Simulation summary

Crystal  Case  Functional  Remark  Thermodynamically stable charge state with the Fermi level at the Ge valence band maximum [e]  Most stable charge state for a Fermi level at the Ge conduction-band edge [e]
interstitial H near the GeO<sub>2</sub>/Ge(001) interface  depth of 1.7 Å in amorphous GeO<sub>2</sub> from interface 1, 1 O neighbor(s) in charge state +1, 1 H neighbor(s) in charge state -1  r2SCAN meta-GGA  one site in one model; shallow levels aren't counted; its rebonding leaves an atom further out short of a bond; the defect moves or rebonds away from this site; its depth differs with its charge  1  -1